Simulation summary

* ordered Hf0.5Zr0.5O2 (Pc), Sr-on-Hf substitution adjacent to a N-on-O substitution (Sr(Hf)–N(O)), polar orthorhombic phase, Hf and Zr in alternate (001) planes, charge +2, spin 1/2, on the O site with 2 Hf and 1 Zr at a mean 2.11 Å, about C1 symmetry, nucleus: Sr with 7 O at 2.26 to 2.79 Å and 1 N at 2.53 Å, part of the defect, 2.53 Å from the atom with the most spin: DD-PBE0 on HSE06 geometries (remark: the isotropic part lacks core polarization) isotropic ⁸⁷Sr hyperfine coupling constant 1.72 MHz, b(⁸⁷Sr) (hyperfine convention A∥ = a + 2b) -0.57 MHz